Calculated properties

With r2SCAN+rVV10, we obtain for Ga1 O1 [Cmc2₁] a magnetic moment per atom of 0.00 μB per atom.
Calculations on Hg2 Pd1 [P4/mmm] with r2SCAN+rVV10 yield a magnetic moment per atom of 0.00 μB per atom.
Calculations on O3 Sb2 [Cc] with r2SCAN+rVV10 yield a magnetic moment per atom of 0.00 μB per atom.
With r2SCAN meta-GGA, we obtain for Ba1 N1 Na3 Sr1 [P3̄m1] a magnetic moment per atom of 0.00 μB per atom.
Calculations on SrI2 [Pnma] with rev-vdW-DF2 yield a magnetic moment per atom of 0.00 μB per atom.
Calculations on Al2 Ca3 Ge4 O14 [P321] with r2SCAN meta-GGA yield a magnetic moment per atom of 0.00 μB per atom.
With DFT (PBEsol), we obtain for Se4 Zr3 [Cmmm] a magnetic moment per atom of 0.00 μB per atom.
Calculations on CaPaPt4 [I4mm] with r2SCAN meta-GGA yield a magnetic moment per atom of 0.00 μB per atom.
With r2SCAN meta-GGA, we obtain for Li2 Rb2 Te4 Zr1 [P4₂/mcm] a magnetic moment per atom of 0.00 μB per atom.
With r2SCAN+rVV10, we obtain for KH2SI [Pmma] a magnetic moment per atom of 0.00 μB per atom.
With r2SCAN+D4, we obtain for Cl1 I1 [Aem2] a magnetic moment per atom of 0.00 μB per atom.
Calculations on H2 W1 [Fm3̄m] with r2SCAN meta-GGA yield a magnetic moment per atom of 0.00 μB per atom.
Calculations on Na2SnO2 [Pbca] with r2SCAN+rVV10 yield a magnetic moment per atom of 0.00 μB per atom.
With r2SCAN+rVV10, we obtain for Al1 B4 Lu1 [Cmmm] a magnetic moment per atom of 0.00 μB per atom.
With r2SCAN meta-GGA, we obtain for Ga2 Li1 Mg1 [I4/mmm] a magnetic moment per atom of 0.00 μB per atom.
With DFT (PBEsol), we obtain for Ca1 N2 Sn2 [P3̄m1] a magnetic moment per atom of 0.00 μB per atom.
Calculations on C1 Pb1 Tb2 [P6₃/mmc] with DFT (PBEsol) (remark: 4f moments left out) yield a magnetic moment per atom of 0.00 μB per atom.
Calculations on Bi3 Br2 Na1 O4 [Amm2] with r2SCAN meta-GGA yield a magnetic moment per atom of 0.00 μB per atom.
Calculations on Sc2WO6 [P42/mnm] with r2SCAN meta-GGA yield a magnetic moment per atom of 0.00 μB per atom.
With r2SCAN+rVV10, we obtain for Ag1 Na1 Te6 [Pm3̄m] a magnetic moment per atom of 0.00 μB per atom.
With DFT (PBEsol), we obtain for LaOBr [P4/nmm] a magnetic moment per atom of 0.00 μB per atom.
With r2SCAN+D3, we obtain for Y(NH2)3 [P63/m] a magnetic moment per atom of 0.00 μB per atom.
Calculations on Bi2 O3 Y1 [P3̄m1] with r2SCAN+rVV10 yield a magnetic moment per atom of 0.00 μB per atom.
With optB86b-vdW, we obtain for TeSe5 [C2] a magnetic moment per atom of 0.00 μB per atom.